Task: estimate the r2SCAN ΔSCF on r2SCAN+rVV10 geometries result for a surface Al atom (bonded to 3 N, and to N of the adsorbate; level with the adsorbate-free surface's top heavy atom; Al-N 1.85 to 1.97 Å, Al-adsorbate N 1.95 Å) beside reacted Ta(NMe2)5 (split into C8H24N4Ta (on Al and N) and C2H6N (on Al)) on bare AlN(10-10) (coverage 0.59 per nm²) (remark: its lab check passed, but had no case like this; other products may be lower).
Answer: Al 2p3/2 relative binding energy (substrate line set to zero) 1.06 eV, Al 2p3/2 CLS in the initial-state approximation, relative to the substrate peak 1.05 eV and final-state component of the Al 2p3/2 CLS (referenced to the substrate line) 0.01 eV

Task: estimate the PBEsol ΔSCF on r2SCAN+rVV10 geometries result for an Al atom (bonded to O and 2 C, and to As of the surface) of intact adsorbed AlMe2(OiPr) on pristine GaAs(110) (surface concentration Γ = 0.74 nm⁻²) (remark: not checked against measurements).
Answer: shift in aluminum 2p3/2 binding energy from that of aluminum bonded to O and 2 C in dimethylaluminium isopropoxide vapour -1.42 eV

Task: estimate the r2SCAN ΔSCF on r2SCAN+rVV10 geometries result for a surface Al atom (bonded to F and 3 O; 1.5 Å below the adsorbate-free surface's top heavy atom) beside reacted SiHCl3 (split into Cl2HSi (on O) and Cl (on Al)) on amorphous Al₂O₃ bearing 7.2 fluorine atoms per square nanometer (surface concentration Γ = 0.90 nm⁻²) (remark: its lab check passed, but had no case like this; one small patch, and a learned potential made the glass; the surface is metastable, as it has a lower form; other products may be lower).
Answer: Al 2p3/2 relative binding energy (substrate line set to zero) -0.17 eV, Al 2p3/2 CLS in the initial-state approximation, relative to the substrate peak -0.56 eV and final-state component of the Al 2p3/2 CLS (referenced to the substrate line) 0.39 eV

Task: estimate the PBEsol ΔSCF on r2SCAN+rVV10 geometries result for a surface Al atom (bonded to 6 Ru and 4 Al, and to Mg of the adsorbate; 0.1 Å below the adsorbate-free surface's top heavy atom; one of 2 alike) beside intact adsorbed MgCp2 on pristine RuAl(110) (surface concentration Γ = 1.00 nm⁻²) (remark: its lab check passed, but had no case like this; partly dissociated, with a bond stretched by over 18%; at best metastable, as a reacted form is lower).
Answer: Al 2p3/2 relative binding energy (substrate line set to zero) 0.26 eV

Q: What does all-electron r2SCAN ΔSCF on r2SCAN+rVV10 geometries give for an Al atom (bonded to 3 H and N) of gaseous trihydrido(trimethylamine)aluminium (AlH3(NMe3)) (isolated gas-phase molecule) (remark: its lab check passed, but lacked some of these elements)?
A: The Al 2p3/2 core-level shift with respect to Al bound to 3 Cl atoms in gaseous AlCl₃ is -4.02 eV.